First-principles data

Q: What does r²SCAN+rVV10 give for an orthorhombic PdCs2Te2(010) slab (Immm)?
A: The surface formation energy is 0.45 J/m2.

Q: What does r2SCAN give for a trigonal La3O4(01-13) slab (P-3m1)?
A: The surface formation energy is 0.68 J/m2.

Q: What does r2SCAN give for a tetragonal MoTaTi(001) slab (I4mm)?
A: The surface formation energy is 2.00 J/m2.

Q: What does r2SCAN give for the (011) surface of B8SbAs5P2 (Pm)?
A: The surface formation energy is 1.25 J/m2.

Q: What does r2SCAN give for the (10-14) surface of rhombohedral MgZrO3 (magnesium zirconium trioxide) (R3c)?
A: The surface formation energy is 1.75 J/m2.

Task: estimate the r2SCAN result for the (10-10) surface of GaAlN2 (P3m1).
Answer: surface formation energy 2.12 J/m2

Task: estimate the r2SCAN result for a hexagonal Mo4V2N7(0001) slab (P6_3/mcm).
Answer: surface formation energy 2.58 J/m2

Task: estimate the r2SCAN result for a tetragonal Ga4CuLi2(104) slab (P4/mmm).
Answer: surface formation energy 0.75 J/m2

Task: estimate the r2SCAN result for the (100) surface of CaLa2ZrO6 (P21/c).
Answer: surface formation energy 1.21 J/m2

Task: estimate the r2SCAN result for the (113) surface of Li2PdAl (P42/mmc).
Answer: surface formation energy 1.08 J/m2

Task: estimate the r2SCAN result for a trigonal Ta5C3N3(0001) slab (P-31m).
Answer: surface formation energy 1.73 J/m2

Q: What does r2SCAN give for a triclinic ordered NaAgGa0.5Al1.5O4(10-1) slab (P1)?
A: The surface formation energy is 1.29 J/m2.

Task: estimate the r2SCAN result for the (011) surface of SrLaMgSbO6 (P21).
Answer: surface formation energy 1.42 J/m2

Q: What does r²SCAN+rVV10 give for an orthorhombic HgBaS2(120) slab (Pmc2_1)?
A: The surface formation energy is 0.60 J/m2.

Task: estimate the r2SCAN result for a tetragonal Tc3W2(301) slab (P4_2/mnm).
Answer: surface formation energy 3.26 J/m2

Task: estimate the r²SCAN+rVV10 result for a monoclinic Ga3Mo3Ge2As(131) slab (C2).
Answer: surface formation energy 1.86 J/m2